DFT results

CsCl-type LuHg / r²SCAN / ΔHf: -0.52 eV/atom